Q: What does r²SCAN+rVV10 with HSE06 band edges give for Cd vacancy in Ag2CdGeTe2Se2 (C2)?
A: The transition level above valence band (0/-1) is 0.05 eV, the transition level below conduction band (0/-1) is 0.74 eV, the transition level above valence band (-1/-2) is 0.33 eV and the transition level below conduction band (-1/-2) is 0.47 eV.

Task: estimate the r²SCAN+rVV10 with HSE06 band edges result for the point defect Hᵢ in ZnBeTe₂ (Pmn2₁) (in the growth that favours it most).
Answer: formation energy with Fermi level in mid gap 1.15 eV

Q: What does r²SCAN+rVV10 with HSE06 band edges give for In vacancy in chalcopyrite AgInSe2 (I-42d)?
A: The transition level above valence band (+2/+1) is 0.10 eV and the transition level below conduction band (+2/+1) is 0.83 eV.

Task: estimate the r²SCAN+rVV10 result for the Bi₂OSe₂(100) surface (P4/nmm) (Bi₂OSe₂-terminated, with Bi₂OSe₂ beneath, from the bulk band edges).
Answer: electron affinity 4.2 eV

Q: What does r2SCAN give for the Ni₂AlO₄(111) surface (Fd3̄m) (terminated by a half-occupied layer of Ni, with Al beneath)?
A: The tensile surface stress averaged over directions is -1.6 N/m.

Task: estimate the r2SCAN result for a neutral Ti vacancy in AgCrTiS4 (I212121) (Ti-rich).
Answer: defect formation energy 6.8 eV

Q: What does HSE06 give for the ScAl₃C₃(101̄2) surface (P6₃/mmc) (terminated by a half-occupied layer of C, with Al beneath, from the bulk band edges)?
A: The electron affinity is 3.8 eV.

Q: What does HSE06 give for InSBr (P3m1)?
A: The computed layer band gap is 3.56 eV.

Q: What does r²SCAN+rVV10 with HSE06 band edges give for the point defect Ba_Pd in BaPdS₂ (Cmcm) (in the growth that favours it most)?
A: The formation energy with Fermi level at valence band top (charge 0) is 2.10 eV.

Task: estimate the PBE0 result for an Al_Si-N_O pair in α-quartz SiO₂ (P3₂21) (remark: the host may rearrange around Al_Si–N_O(+2)).
Answer: binding energy (positive if they attract) (Al_Si(+1) + N_O(+1) → Al_Si–N_O(+2)) 2.28 eV

Task: estimate the HSE06 result for the AgCuAl₂O₄(101̄0) surface (P6̄m2) (CuO₂-terminated, with 2 Al beneath, from the bulk band edges).
Answer: electron affinity 3.4 eV

Task: estimate the HSE06 result for a statistically disordered mixed crystal of InₓGa₁₋ₓSe (x = 0.75) (P6₃/mmc).
Answer: computed band gap with spin-orbit coupling 1.31 eV and computed gap bowing 0.23 eV

Task: estimate the r2SCAN result for the (112) surface of UIrGa5 (P4/mmm) (ending in 2 Ga over UIrGa).
Answer: tensile surface stress averaged over directions 1.4 N/m

Q: What does r2SCAN give for the FeCo₃Ga₂(001) surface (P4/mmm) (Co-terminated, with Fe beneath)?
A: The work function is 4.1 eV.

Task: estimate the r²SCAN+rVV10 result for C₂₀H₂₈N₈Na₂NiO₆ (P1̄).
Answer: exfoliation energy 11.7 meV/Å², exfoliation energy 15 meV/atom, layer ionisation energy 4.63 eV and layer electron affinity 1.65 eV

Q: What does r2SCAN give for the ZnPdF₆(101̄1) surface (R3̄) (terminated by a half-occupied layer of Zn, with F beneath)?
A: The outer atoms move out from slab middle (Zn) is -1.49 Å.

Task: estimate the r2SCAN result for the PtSi₃P₂(203̄) surface (P1) (PtSi₂P-terminated, with SiP beneath).
Answer: work function 4.9 eV

Task: estimate the r²SCAN on a learned potential's paths result for Au vacancy diffusion in delta-AuSn (P6₃/mmc) (path: the easiest).
Answer: migration barrier 0.56 eV

Q: What does HSE06 give for the (010) surface of marcasite LiO2 (Pnnm) (ending in O over Li, from the bulk band edges)?
A: The ionization potential is 6.7 eV.

Q: What does r²SCAN+rVV10 give for the Sn₃Se₄(100) surface (C2/m) (terminated by 2 Se, with Sn beneath)?
A: The work function is 5.3 eV.

Q: What does r2SCAN give for the copper–niobium anti-site defect pair in sulvanite-type Cu₃NbSe₄ (charge: 0)?
A: The energy to exchange two nearby atoms is 3.07 eV.

Task: estimate the r²SCAN with HSE06 band edges result for the point defect Agᵢ in AgScSe₂ (P3̄m1) (in the growth that favours it most).
Answer: formation energy with Fermi level at valence band top (charge +1) 0.30 eV and formation energy with Fermi level at valence band top (charge 0) 1.81 eV

Task: estimate the r2SCAN result for the YScIr₂(100) surface (P4/mmm) (terminated by a half-occupied layer of Ir, with YSc beneath).
Answer: surface energy 2.0 J/m²

Q: What does r2SCAN give for the La₃Pd₅Si(011) surface (Imma) (terminated by a half-occupied layer of Pd, with LaPd₂ beneath)?
A: The work function is 3.5 eV.